Relaxed structures from a DFT study of these cases:
- a 2-atom Fe cluster on bare RuO2(110)
- a single Fe adatom on bare RuO2(110)
- a 3-atom Fe cluster on bare RuO2(110)
- a 4-atom Fe cluster on bare RuO2(110)
- a 5-atom Fe cluster on bare RuO2(110)
- a 6-atom Fe cluster on bare RuO2(110)

They can include metastable forms and reference structures, such as a clean host or a free molecule. Learned potentials proposed many of the starting structures, and made any amorphous part.

A slab (Fe5O72Ru36, net moment 8.9 μB), relaxed in r2SCAN+rVV10 with the first 36 atoms held:
113
Lattice="11.253 0 0 -4.1649 10.4539 0 0 0 27.3" pbc="T T F"
O 0 0 2
O 8.684 1.742 2
O 6.114 3.484 2
O 3.544 5.227 2
O 0.975 6.969 2
O -1.595 8.711 2
O 2.367 0.725 3.229
Ru 4.342 0.871 3.229
Ru 9.968 0.871 3.229
O 6.316 1.017 3.229
O -0.202 2.467 3.229
Ru 1.772 2.613 3.229
Ru 7.399 2.613 3.229
O 3.747 2.759 3.229
O 8.481 4.21 3.229
Ru -0.797 4.356 3.229
Ru 4.829 4.356 3.229
O 1.177 4.502 3.229
O 5.912 5.952 3.229
Ru 2.259 6.098 3.229
Ru 7.886 6.098 3.229
O -1.393 6.244 3.229
O 3.342 7.694 3.229
Ru -0.31 7.84 3.229
Ru 5.316 7.84 3.229
O 7.291 7.986 3.229
O 0.772 9.437 3.229
Ru -2.88 9.582 3.229
Ru 2.747 9.582 3.229
O 4.721 9.728 3.229
O 0 0 4.457
O 8.684 1.742 4.457
O 6.114 3.484 4.457
O 3.544 5.227 4.457
O 0.975 6.969 4.457
O -1.595 8.711 4.457
O 4.336 0.874 5.112
O 1.776 2.611 5.108
O -0.795 4.354 5.104
O 7.89 6.095 5.102
O 5.323 7.836 5.096
O 2.739 9.588 5.1
Ru 5.623 0.002 6.347
Ru 0.489 3.483 6.332
Ru -2.079 5.225 6.337
Ru 6.604 6.967 6.326
Ru 4.024 8.716 6.315
Ru 11.247 0.004 6.409
O 1.972 0.144 6.398
O 6.709 1.598 6.387
Ru 3.065 1.737 6.356
Ru 8.685 1.743 6.407
O -0.592 1.89 6.374
O 4.14 3.341 6.398
Ru 6.116 3.485 6.41
O 8.091 3.631 6.381
O 1.569 5.077 6.375
Ru 3.538 5.231 6.409
O 5.515 5.375 6.386
O -0.999 6.821 6.382
Ru 0.975 6.967 6.407
O 2.946 7.118 6.37
O 7.68 8.568 6.387
Ru -1.594 8.71 6.41
O 0.378 8.857 6.386
O 5.11 10.309 6.37
O 2.757 9.574 7.54
O 4.33 0.878 7.598
O 1.77 2.615 7.591
O -0.799 4.358 7.588
O 7.891 6.095 7.577
O 5.317 7.839 7.551
O 8.723 1.752 8.335
O 6.13 3.519 8.336
O 0.981 6.93 8.336
O -1.62 8.684 8.336
O 11.216 0.039 8.356
O 3.496 5.249 8.356
O 6.361 1.017 9.433
Ru 1.702 2.661 9.447
Ru -0.799 4.357 9.447
Ru 7.893 6.094 9.436
Ru 5.337 7.827 9.408
O 0.789 9.396 9.435
Ru 7.443 2.656 9.549
Ru -0.333 7.785 9.549
Ru 2.814 9.538 9.484
O 2.329 0.76 9.648
Ru 4.373 0.851 9.563
O 3.701 2.784 9.646
O 8.499 4.23 9.639
Ru 4.823 4.422 9.566
O 5.935 5.965 9.592
O -1.404 6.221 9.638
O 3.4 7.683 9.613
O 7.289 7.962 9.591
Ru -2.943 9.566 9.566
O 4.754 9.68 9.617
Ru 9.946 0.858 9.701
O -0.237 2.499 9.714
O 1.135 4.522 9.713
Ru 2.264 6.124 9.702
O 11.221 0.01 10.793
O 3.525 5.255 10.793
O 8.581 1.597 10.936
O 6.06 3.396 10.87
O 1.073 7.119 10.937
O -1.533 8.795 10.87
Fe 6.884 0.754 11.306
Fe 1.241 9.004 11.306
Fe 2.934 0.08 11.442
Fe 4.557 2.47 11.441
Fe 4.954 0.455 12.665

A slab (Fe5O72Ru36, net moment 17.7 μB), relaxed in RPBE with the first 36 atoms held:
113
Lattice="11.253 0 0 -4.1649 10.4539 0 0 0 27.3" pbc="T T F"
O 0 0 2
O 8.684 1.742 2
O 6.114 3.484 2
O 3.544 5.227 2
O 0.975 6.969 2
O -1.595 8.711 2
O 2.367 0.725 3.229
Ru 4.342 0.871 3.229
Ru 9.968 0.871 3.229
O 6.316 1.017 3.229
O -0.202 2.467 3.229
Ru 1.772 2.613 3.229
Ru 7.399 2.613 3.229
O 3.747 2.759 3.229
O 8.481 4.21 3.229
Ru -0.797 4.356 3.229
Ru 4.829 4.356 3.229
O 1.177 4.502 3.229
O 5.912 5.952 3.229
Ru 2.259 6.098 3.229
Ru 7.886 6.098 3.229
O -1.393 6.244 3.229
O 3.342 7.694 3.229
Ru -0.31 7.84 3.229
Ru 5.316 7.84 3.229
O 7.291 7.986 3.229
O 0.772 9.437 3.229
Ru -2.88 9.582 3.229
Ru 2.747 9.582 3.229
O 4.721 9.728 3.229
O 0 0 4.457
O 8.684 1.742 4.457
O 6.114 3.484 4.457
O 3.544 5.227 4.457
O 0.975 6.969 4.457
O -1.595 8.711 4.457
O 4.34 0.872 5.148
O 1.768 2.616 5.147
O -0.8 4.357 5.146
O 7.891 6.095 5.145
O 5.323 7.835 5.142
O 2.745 9.583 5.146
Ru 5.622 0.003 6.401
O 1.974 0.139 6.445
O 6.71 1.598 6.436
Ru 3.067 1.735 6.399
O -0.602 1.882 6.445
O 4.145 3.342 6.445
Ru 0.484 3.487 6.387
O 8.085 3.625 6.445
O 1.572 5.089 6.445
Ru -2.081 5.226 6.399
O 5.515 5.365 6.443
O -0.997 6.828 6.445
Ru 6.606 6.965 6.382
O 2.943 7.111 6.446
O 7.689 8.571 6.442
Ru 4.027 8.714 6.386
O 0.378 8.856 6.436
O 5.115 10.314 6.446
Ru 0 0 6.477
Ru 8.68 1.742 6.474
Ru 6.114 3.482 6.468
Ru 3.544 5.227 6.477
Ru 0.973 6.972 6.474
Ru -1.593 8.712 6.468
O 1.767 2.617 7.64
O 5.327 7.833 7.636
O 2.746 9.583 7.639
O 4.342 0.871 7.671
O -0.805 4.36 7.671
O 7.894 6.092 7.664
O 8.686 1.748 8.447
O 6.114 3.487 8.434
O 0.969 6.964 8.447
O -1.598 8.709 8.434
O -0.001 0.003 8.457
O 3.54 5.226 8.457
Ru 1.734 2.639 9.531
Ru 5.369 7.803 9.527
Ru -0.808 4.362 9.578
Ru 7.897 6.09 9.567
Ru 2.812 9.538 9.637
O 2.337 0.779 9.712
Ru 4.313 0.89 9.705
O 6.333 0.995 9.703
Ru 7.412 2.65 9.726
O 3.685 2.767 9.713
O 8.488 4.226 9.745
O -1.406 6.23 9.745
O 3.417 7.679 9.709
Ru -0.34 7.813 9.726
O 0.798 9.428 9.701
O 4.762 9.664 9.71
Ru 9.965 0.861 9.766
O -0.222 2.497 9.754
Ru 4.822 4.347 9.759
O 1.142 4.508 9.755
O 5.948 5.932 9.75
Ru 2.267 6.104 9.766
O 7.322 7.958 9.751
Ru -2.875 9.592 9.759
O 3.545 5.226 10.862
O -4.164 10.452 10.862
O 8.633 1.622 11.093
O 6.009 3.378 11.105
O 1.066 7.061 11.094
O -1.535 8.848 11.106
Fe 7.145 0.605 11.628
Fe 1.456 8.822 11.625
Fe 5.155 1.892 11.893
Fe -0.477 10.194 11.895
Fe 5.533 0.063 13.349

A slab (Fe6O72Ru36, net moment 14.5 μB), relaxed in PBEsol with the first 36 atoms held:
114
Lattice="11.253 0 0 -4.1649 10.4539 0 0 0 27.3" pbc="T T F"
O 0 0 2
O 8.684 1.742 2
O 6.114 3.484 2
O 3.544 5.227 2
O 0.975 6.969 2
O -1.595 8.711 2
O 2.367 0.725 3.229
Ru 4.342 0.871 3.229
Ru 9.968 0.871 3.229
O 6.316 1.017 3.229
O -0.202 2.467 3.229
Ru 1.772 2.613 3.229
Ru 7.399 2.613 3.229
O 3.747 2.759 3.229
O 8.481 4.21 3.229
Ru -0.797 4.356 3.229
Ru 4.829 4.356 3.229
O 1.177 4.502 3.229
O 5.912 5.952 3.229
Ru 2.259 6.098 3.229
Ru 7.886 6.098 3.229
O -1.393 6.244 3.229
O 3.342 7.694 3.229
Ru -0.31 7.84 3.229
Ru 5.316 7.84 3.229
O 7.291 7.986 3.229
O 0.772 9.437 3.229
Ru -2.88 9.582 3.229
Ru 2.747 9.582 3.229
O 4.721 9.728 3.229
O 0 0 4.457
O 8.684 1.742 4.457
O 6.114 3.484 4.457
O 3.544 5.227 4.457
O 0.975 6.969 4.457
O -1.595 8.711 4.457
O 4.361 0.859 5.11
O 1.794 2.601 5.1
O -0.795 4.359 5.095
O 7.872 6.113 5.097
O 5.296 7.855 5.104
O 2.745 9.584 5.113
Ru 3.069 1.733 6.309
Ru 0.502 3.479 6.285
Ru -2.085 5.235 6.281
Ru 6.588 6.984 6.299
Ru 4.02 8.717 6.326
Ru 1.469 10.449 6.334
Ru 0.001 0.003 6.409
O 1.97 0.137 6.375
O 6.716 1.607 6.386
Ru 8.689 1.745 6.389
O -0.596 1.883 6.359
O 4.146 3.346 6.383
Ru 6.114 3.488 6.406
O 8.085 3.625 6.364
O 1.583 5.086 6.37
Ru 3.549 5.226 6.421
O 5.513 5.369 6.379
O -0.993 6.834 6.366
Ru 0.977 6.966 6.392
O 2.947 7.104 6.383
O 7.69 8.578 6.386
Ru -1.591 8.712 6.41
O 0.377 8.847 6.379
O 5.121 10.316 6.377
O 1.791 2.595 7.498
O -0.78 4.366 7.462
O 7.861 6.112 7.479
O 5.297 7.848 7.54
O 4.345 0.848 7.555
O 2.746 9.582 7.58
O 8.668 1.696 8.311
O 1.023 7.024 8.314
O 6.08 3.482 8.352
O 3.567 5.224 8.386
O -1.578 8.747 8.358
O 7.089 10.448 8.354
O 8.443 4.245 9.277
O -1.44 6.293 9.31
Ru 4.389 0.861 9.431
O -0.207 2.513 9.374
Ru 1.816 2.596 9.45
Ru -0.832 4.423 9.377
O 1.176 4.496 9.396
Ru 7.767 6.143 9.405
Ru 5.253 7.87 9.41
Ru 7.392 2.596 9.529
O 7.194 8.004 9.545
Ru 2.762 9.591 9.466
Ru 9.959 0.877 9.558
O 6.331 1.008 9.591
O 3.807 2.702 9.591
Ru 4.84 4.34 9.64
O 5.842 6.005 9.607
Ru 2.252 6.121 9.583
Ru -0.259 7.86 9.562
Ru -2.905 9.53 9.596
O 4.711 9.749 9.635
O 2.426 0.693 9.743
O 3.318 7.713 9.664
O 0.815 9.447 9.663
O 0.085 0.153 10.846
O 6.4 3.712 10.809
O -1.726 8.482 10.823
O 8.886 2.106 10.898
O 3.336 4.994 10.851
O 0.779 6.672 10.913
Fe 8.368 4.316 11.208
Fe -1.989 6.643 11.16
Fe -0.639 2.877 11.251
Fe 1.753 4.024 11.297
Fe 1.311 1.412 11.448
Fe -0.191 5.309 11.705

A slab (Fe6O72Ru36, net moment 21.7 μB), relaxed in PBEsol with the first 36 atoms held:
114
Lattice="11.253 0 0 -4.1649 10.4539 0 0 0 27.3" pbc="T T F"
O 0 0 2
O 8.684 1.742 2
O 6.114 3.484 2
O 3.544 5.227 2
O 0.975 6.969 2
O -1.595 8.711 2
O 2.367 0.725 3.229
Ru 4.342 0.871 3.229
Ru 9.968 0.871 3.229
O 6.316 1.017 3.229
O -0.202 2.467 3.229
Ru 1.772 2.613 3.229
Ru 7.399 2.613 3.229
O 3.747 2.759 3.229
O 8.481 4.21 3.229
Ru -0.797 4.356 3.229
Ru 4.829 4.356 3.229
O 1.177 4.502 3.229
O 5.912 5.952 3.229
Ru 2.259 6.098 3.229
Ru 7.886 6.098 3.229
O -1.393 6.244 3.229
O 3.342 7.694 3.229
Ru -0.31 7.84 3.229
Ru 5.316 7.84 3.229
O 7.291 7.986 3.229
O 0.772 9.437 3.229
Ru -2.88 9.582 3.229
Ru 2.747 9.582 3.229
O 4.721 9.728 3.229
O 0 0 4.457
O 8.684 1.742 4.457
O 6.114 3.484 4.457
O 3.544 5.227 4.457
O 0.975 6.969 4.457
O -1.595 8.711 4.457
O 4.339 0.866 5.095
O 1.752 2.62 5.097
O -0.82 4.368 5.103
O 7.883 6.098 5.112
O 5.334 7.826 5.11
O 2.765 9.566 5.1
Ru 3.048 1.741 6.281
Ru 0.468 3.491 6.299
Ru 9.161 5.234 6.325
Ru 6.608 6.963 6.334
Ru 4.044 8.703 6.308
Ru 1.472 10.442 6.285
O 1.966 0.134 6.367
O 6.713 1.599 6.36
Ru 8.681 1.739 6.41
O -0.605 1.876 6.385
O 4.142 3.343 6.366
Ru 6.112 3.478 6.39
O 8.083 3.619 6.378
O 1.57 5.087 6.379
Ru 3.54 5.225 6.407
O 5.511 5.36 6.385
O -0.991 6.828 6.383
Ru 0.976 6.965 6.423
O 2.943 7.105 6.384
O 7.691 8.57 6.379
Ru -1.592 8.71 6.392
O 0.379 8.843 6.371
O 5.119 10.313 6.377
Ru 7.088 10.448 6.411
O 4.339 0.85 7.462
O 1.748 2.631 7.478
O -0.813 4.371 7.539
O 2.77 9.57 7.5
O 7.885 6.097 7.579
O 5.338 7.844 7.553
O 6.151 3.516 8.312
O -1.627 8.647 8.311
O 8.689 1.742 8.353
O 3.534 5.258 8.351
O 0.988 6.952 8.387
O 7.063 10.427 8.358
O 2.304 0.753 9.308
O 3.697 2.784 9.276
Ru 4.265 0.882 9.378
O 6.272 1.005 9.378
Ru 1.683 2.709 9.404
Ru -0.849 4.404 9.409
Ru 5.346 7.802 9.428
O 0.777 9.443 9.404
O -0.258 2.551 9.548
Ru 4.842 4.371 9.53
Ru 7.884 6.081 9.466
Ru 2.783 9.549 9.452
Ru 10.004 0.91 9.595
Ru 7.39 2.618 9.559
O 8.458 4.212 9.633
O 1.101 4.549 9.605
O 5.925 5.943 9.596
Ru 2.279 6.095 9.639
O 3.42 7.66 9.592
Ru -0.335 7.84 9.584
Ru -2.878 9.528 9.56
O -1.419 6.26 9.66
O 7.299 7.943 9.659
O 4.775 9.684 9.73
O 0.164 0.205 10.819
O 8.565 1.594 10.844
O 3.437 4.877 10.812
O 1.114 7.248 10.849
O 5.861 3.173 10.891
O -1.397 8.996 10.912
Fe 1.771 1.132 11.158
Fe 3.584 2.838 11.206
Fe 5.756 1.291 11.255
Fe 1.422 9.081 11.297
Fe 7.818 0.006 11.461
Fe -0.491 10.406 11.701

A slab (Fe6O72Ru36, net moment 21.4 μB), relaxed in PBEsol with the first 36 atoms held:
114
Lattice="11.253 0 0 -4.1649 10.4539 0 0 0 27.3" pbc="T T F"
O 0 0 2
O 8.684 1.742 2
O 6.114 3.484 2
O 3.544 5.227 2
O 0.975 6.969 2
O -1.595 8.711 2
O 2.367 0.725 3.229
Ru 4.342 0.871 3.229
Ru 9.968 0.871 3.229
O 6.316 1.017 3.229
O -0.202 2.467 3.229
Ru 1.772 2.613 3.229
Ru 7.399 2.613 3.229
O 3.747 2.759 3.229
O 8.481 4.21 3.229
Ru -0.797 4.356 3.229
Ru 4.829 4.356 3.229
O 1.177 4.502 3.229
O 5.912 5.952 3.229
Ru 2.259 6.098 3.229
Ru 7.886 6.098 3.229
O -1.393 6.244 3.229
O 3.342 7.694 3.229
Ru -0.31 7.84 3.229
Ru 5.316 7.84 3.229
O 7.291 7.986 3.229
O 0.772 9.437 3.229
Ru -2.88 9.582 3.229
Ru 2.747 9.582 3.229
O 4.721 9.728 3.229
O 0 0 4.457
O 8.684 1.742 4.457
O 6.114 3.484 4.457
O 3.544 5.227 4.457
O 0.975 6.969 4.457
O -1.595 8.711 4.457
O 4.353 0.867 5.105
O 1.764 2.618 5.098
O -0.816 4.364 5.103
O 7.88 6.1 5.113
O 5.321 7.838 5.115
O 2.766 9.583 5.111
Ru 3.055 1.745 6.292
Ru 0.477 3.489 6.296
Ru 9.16 5.233 6.324
Ru 6.602 6.969 6.331
Ru 4.031 8.717 6.333
Ru 1.484 10.443 6.314
O 1.97 0.138 6.365
O 6.719 1.605 6.385
Ru 8.69 1.74 6.408
O -0.598 1.878 6.378
O 4.146 3.347 6.374
Ru 6.114 3.484 6.402
O 8.085 3.62 6.383
O 1.575 5.086 6.358
Ru 3.542 5.231 6.387
O 5.511 5.366 6.372
O -0.991 6.83 6.373
Ru 0.98 6.965 6.397
O 2.943 7.112 6.364
O 7.692 8.572 6.379
Ru -1.589 8.712 6.384
O 0.381 8.845 6.367
O 5.121 10.315 6.383
Ru -4.162 10.451 6.408
O 4.347 0.847 7.485
O 1.746 2.624 7.491
O -0.807 4.365 7.526
O 7.875 6.095 7.568
O 5.315 7.839 7.554
O 2.757 9.562 7.567
O 6.158 3.554 8.338
O 3.54 5.283 8.305
O 1.005 6.943 8.334
O -1.598 8.665 8.297
O 8.708 1.724 8.352
O 7.069 10.426 8.35
O 2.309 0.739 9.322
O 3.69 2.814 9.312
Ru 4.252 0.924 9.387
O 6.26 1.044 9.427
Ru 1.674 2.667 9.426
Ru -0.829 4.379 9.394
Ru 5.314 7.845 9.425
Ru 4.827 4.433 9.533
Ru 7.869 6.104 9.453
Ru -0.316 7.784 9.544
Ru -2.881 9.516 9.541
O 0.77 9.462 9.497
Ru 9.992 0.858 9.61
O -0.263 2.519 9.589
Ru 7.434 2.643 9.553
O 8.493 4.234 9.591
O 1.112 4.521 9.565
O 5.915 5.991 9.621
Ru 2.271 6.094 9.624
O -1.433 6.231 9.565
O 7.275 7.962 9.611
Ru 2.756 9.585 9.57
O 4.754 9.696 9.627
O 3.377 7.712 9.684
O 0.992 7.003 10.673
O 0.206 0.177 10.817
O 6.064 3.482 10.798
O 8.589 1.556 10.881
O 3.415 5.027 10.889
O -1.416 8.878 10.852
Fe 1.935 0.942 11.201
Fe 5.667 1.75 11.183
Fe 3.304 3.153 11.2
Fe 0.188 9.816 11.31
Fe 7.388 0.369 11.595
Fe 3.86 1.308 12.531

A slab (Fe6O72Ru36, net moment 21.5 μB), relaxed in PBEsol with the first 36 atoms held:
114
Lattice="11.253 0 0 -4.1649 10.4539 0 0 0 27.3" pbc="T T F"
O 0 0 2
O 8.684 1.742 2
O 6.114 3.484 2
O 3.544 5.227 2
O 0.975 6.969 2
O -1.595 8.711 2
O 2.367 0.725 3.229
Ru 4.342 0.871 3.229
Ru 9.968 0.871 3.229
O 6.316 1.017 3.229
O -0.202 2.467 3.229
Ru 1.772 2.613 3.229
Ru 7.399 2.613 3.229
O 3.747 2.759 3.229
O 8.481 4.21 3.229
Ru -0.797 4.356 3.229
Ru 4.829 4.356 3.229
O 1.177 4.502 3.229
O 5.912 5.952 3.229
Ru 2.259 6.098 3.229
Ru 7.886 6.098 3.229
O -1.393 6.244 3.229
O 3.342 7.694 3.229
Ru -0.31 7.84 3.229
Ru 5.316 7.84 3.229
O 7.291 7.986 3.229
O 0.772 9.437 3.229
Ru -2.88 9.582 3.229
Ru 2.747 9.582 3.229
O 4.721 9.728 3.229
O 0 0 4.457
O 8.684 1.742 4.457
O 6.114 3.484 4.457
O 3.544 5.227 4.457
O 0.975 6.969 4.457
O -1.595 8.711 4.457
O 4.347 0.854 5.108
O 1.773 2.591 5.105
O -0.806 4.343 5.1
O 7.858 6.086 5.103
O 5.296 7.832 5.107
O 2.742 9.568 5.111
Ru 3.051 1.727 6.312
Ru 0.488 3.466 6.301
Ru 9.156 5.213 6.296
Ru 6.582 6.96 6.311
Ru 4.019 8.699 6.328
Ru 1.46 10.434 6.321
O 1.961 0.124 6.374
O 6.705 1.591 6.371
Ru 8.679 1.723 6.395
O -0.608 1.867 6.375
O 4.13 3.336 6.371
Ru 6.1 3.472 6.399
O 8.075 3.603 6.386
O 1.568 5.072 6.36
Ru 3.531 5.214 6.419
O 5.499 5.352 6.391
O -1.007 6.819 6.356
Ru 0.961 6.953 6.392
O 2.93 7.093 6.398
O 7.679 8.558 6.361
Ru -1.606 8.697 6.403
O 0.363 8.834 6.385
O 5.116 10.296 6.358
Ru 7.083 10.437 6.389
O 4.338 0.847 7.528
O 1.77 2.587 7.527
O -0.783 4.37 7.481
O 7.871 6.102 7.509
O 5.298 7.832 7.549
O 2.745 9.572 7.565
O 8.641 1.626 8.325
O 6.051 3.451 8.329
O 0.937 6.953 8.313
O -1.625 8.696 8.34
O 7.079 10.396 8.312
O 3.52 5.196 8.379
O 8.407 4.211 9.276
Ru 4.352 0.811 9.393
Ru -0.872 4.363 9.413
Ru 7.794 6.138 9.421
Ru 5.257 7.816 9.422
Ru 2.729 9.536 9.448
O -0.238 2.458 9.455
Ru 1.799 2.549 9.498
Ru 7.343 2.537 9.502
O 1.14 4.449 9.469
O -1.482 6.241 9.49
O 2.411 0.685 9.562
Ru 9.958 0.78 9.559
O 6.288 0.95 9.62
O 3.782 2.672 9.593
Ru 4.808 4.322 9.611
O 5.835 5.963 9.564
Ru 2.209 6.111 9.577
O 3.303 7.678 9.594
Ru -0.344 7.811 9.592
O 7.214 7.966 9.646
O 0.782 9.395 9.581
Ru -2.901 9.561 9.608
O 4.689 9.671 9.622
O -1.626 8.672 10.665
O 8.724 1.808 10.785
O 6.306 3.672 10.828
O 3.384 5.047 10.833
O 0.129 0.153 10.909
O 0.737 6.715 10.899
Fe 8.06 4.316 11.152
Fe -1.063 2.822 11.271
Fe 1.805 4.149 11.309
Fe -0.347 5.315 11.545
Fe 0.977 1.649 11.603
Fe 0.288 3.512 12.953

A slab (Fe6O72Ru36, net moment 17.7 μB), relaxed in PBEsol with the first 36 atoms held:
114
Lattice="11.253 0 0 -4.1649 10.4539 0 0 0 27.3" pbc="T T F"
O 0 0 2
O 8.684 1.742 2
O 6.114 3.484 2
O 3.544 5.227 2
O 0.975 6.969 2
O -1.595 8.711 2
O 2.367 0.725 3.229
Ru 4.342 0.871 3.229
Ru 9.968 0.871 3.229
O 6.316 1.017 3.229
O -0.202 2.467 3.229
Ru 1.772 2.613 3.229
Ru 7.399 2.613 3.229
O 3.747 2.759 3.229
O 8.481 4.21 3.229
Ru -0.797 4.356 3.229
Ru 4.829 4.356 3.229
O 1.177 4.502 3.229
O 5.912 5.952 3.229
Ru 2.259 6.098 3.229
Ru 7.886 6.098 3.229
O -1.393 6.244 3.229
O 3.342 7.694 3.229
Ru -0.31 7.84 3.229
Ru 5.316 7.84 3.229
O 7.291 7.986 3.229
O 0.772 9.437 3.229
Ru -2.88 9.582 3.229
Ru 2.747 9.582 3.229
O 4.721 9.728 3.229
O 0 0 4.457
O 8.684 1.742 4.457
O 6.114 3.484 4.457
O 3.544 5.227 4.457
O 0.975 6.969 4.457
O -1.595 8.711 4.457
O 4.346 0.867 5.109
O 1.767 2.616 5.105
O -0.807 4.368 5.106
O 7.888 6.105 5.112
O 5.326 7.838 5.108
O 2.753 9.577 5.11
Ru 3.06 1.741 6.311
Ru 0.485 3.487 6.304
Ru -2.086 5.236 6.325
Ru 6.608 6.972 6.327
Ru 4.036 8.712 6.316
Ru 1.462 10.452 6.318
Ru 11.249 0.007 6.403
O 1.969 0.138 6.377
O 6.713 1.608 6.375
Ru 8.683 1.748 6.403
O -0.598 1.886 6.368
O 4.148 3.347 6.37
Ru 6.115 3.488 6.37
O 8.082 3.626 6.37
O 1.577 5.085 6.374
Ru 3.551 5.227 6.407
O 5.516 5.368 6.37
O -0.986 6.832 6.382
Ru 0.984 6.965 6.407
O 2.949 7.11 6.376
O 7.687 8.582 6.38
Ru -1.593 8.713 6.395
O 0.376 8.847 6.382
O 5.118 10.316 6.375
O 4.339 0.874 7.518
O 1.76 2.616 7.512
O -0.806 4.359 7.528
O 5.321 7.833 7.537
O 2.763 9.574 7.536
O 7.887 6.103 7.568
O 11.229 0.024 8.345
O 8.71 1.723 8.32
O 6.146 3.544 8.289
O 3.521 5.234 8.329
O 1.012 6.953 8.348
O -1.638 8.654 8.315
O 2.367 0.73 9.44
O 3.746 2.746 9.418
Ru -0.819 4.371 9.395
Ru 5.338 7.821 9.405
O 0.79 9.428 9.425
Ru 4.346 0.848 9.469
O 6.333 1.003 9.465
Ru 1.713 2.667 9.464
Ru 7.388 2.693 9.498
Ru 4.892 4.36 9.532
Ru 7.881 6.103 9.465
Ru -0.335 7.783 9.526
Ru -2.922 9.553 9.539
Ru 2.825 9.553 9.488
Ru 9.962 0.888 9.604
O -0.245 2.523 9.6
O 8.482 4.243 9.58
O 1.124 4.528 9.595
O 5.933 5.951 9.603
Ru 2.288 6.086 9.615
O -1.411 6.216 9.581
O 3.408 7.673 9.616
O 7.273 7.973 9.584
O 4.771 9.69 9.615
O 0.159 0.225 10.817
O 8.517 1.604 10.81
O 3.447 4.965 10.831
O 1.103 7.16 10.831
O -1.639 8.657 10.807
Fe 6.815 1.017 11.314
Fe 1.822 1.074 11.306
Fe 3.39 3.104 11.252
Fe 1.202 8.98 11.261
Fe 4.428 1.178 11.99
Fe -0.897 9.775 11.981
O 5.917 1.309 12.8

A slab (Fe6O72Ru36, net moment 13 μB), relaxed in r2SCAN+rVV10 with the first 36 atoms held:
114
Lattice="11.253 0 0 -4.1649 10.4539 0 0 0 27.3" pbc="T T F"
O 0 0 2
O 8.684 1.742 2
O 6.114 3.484 2
O 3.544 5.227 2
O 0.975 6.969 2
O -1.595 8.711 2
O 2.367 0.725 3.229
Ru 4.342 0.871 3.229
Ru 9.968 0.871 3.229
O 6.316 1.017 3.229
O -0.202 2.467 3.229
Ru 1.772 2.613 3.229
Ru 7.399 2.613 3.229
O 3.747 2.759 3.229
O 8.481 4.21 3.229
Ru -0.797 4.356 3.229
Ru 4.829 4.356 3.229
O 1.177 4.502 3.229
O 5.912 5.952 3.229
Ru 2.259 6.098 3.229
Ru 7.886 6.098 3.229
O -1.393 6.244 3.229
O 3.342 7.694 3.229
Ru -0.31 7.84 3.229
Ru 5.316 7.84 3.229
O 7.291 7.986 3.229
O 0.772 9.437 3.229
Ru -2.88 9.582 3.229
Ru 2.747 9.582 3.229
O 4.721 9.728 3.229
O 0 0 4.457
O 8.684 1.742 4.457
O 6.114 3.484 4.457
O 3.544 5.227 4.457
O 0.975 6.969 4.457
O -1.595 8.711 4.457
O 4.346 0.867 5.098
O 1.767 2.618 5.093
O -0.806 4.368 5.096
O 7.886 6.104 5.103
O 5.326 7.839 5.102
O 2.757 9.577 5.1
Ru 3.058 1.736 6.312
Ru 0.486 3.486 6.315
Ru -2.083 5.236 6.33
Ru 6.604 6.972 6.337
Ru 4.028 8.716 6.333
Ru 1.468 10.447 6.328
Ru 0 0.001 6.418
O 1.972 0.142 6.373
O 6.709 1.596 6.377
Ru 8.681 1.744 6.417
O -0.597 1.89 6.384
O 4.143 3.337 6.379
Ru 6.117 3.484 6.4
O 8.093 3.635 6.373
O 1.572 5.08 6.392
Ru 3.545 5.227 6.42
O 5.519 5.378 6.385
O -0.993 6.824 6.397
Ru 0.982 6.969 6.436
O 2.952 7.116 6.387
O 7.686 8.567 6.391
Ru -1.59 8.712 6.416
O 0.384 8.852 6.384
O 5.111 10.312 6.387
O 4.334 0.84 7.527
O 1.762 2.619 7.509
O -0.804 4.373 7.567
O 7.888 6.104 7.6
O 5.333 7.857 7.584
O 2.763 9.576 7.554
O 6.166 3.541 8.319
O 8.692 1.765 8.361
O 3.558 5.274 8.368
O 0.995 6.966 8.393
O -1.609 8.672 8.351
O 7.062 10.438 8.36
O 3.72 2.816 9.333
O 2.271 0.767 9.397
O 6.284 1.047 9.441
Ru 1.702 2.732 9.427
Ru -0.836 4.423 9.422
Ru 5.346 7.82 9.441
Ru 4.27 0.908 9.47
Ru 7.897 6.107 9.46
O 0.784 9.446 9.543
Ru 2.775 9.591 9.527
Ru 10.016 0.94 9.612
O -0.252 2.568 9.57
Ru 7.402 2.651 9.577
Ru 4.862 4.392 9.564
O 1.115 4.579 9.626
O 3.42 7.675 9.637
Ru -0.302 7.84 9.616
Ru -2.889 9.554 9.589
O 8.467 4.238 9.72
O 5.939 5.961 9.657
Ru 2.291 6.101 9.676
O -1.404 6.282 9.727
O 7.306 7.971 9.724
O 4.791 9.716 9.799
O 0.132 0.2 10.917
O 8.587 1.659 10.911
O 5.885 3.21 10.94
O 3.469 4.887 10.893
O 1.122 7.219 10.944
O -1.425 8.97 10.926
Fe 1.69 1.208 11.288
Fe 3.607 2.881 11.304
Fe 5.853 1.306 11.386
Fe 1.685 8.948 11.503
Fe 3.879 10.432 11.538
Fe -0.448 10.382 11.664
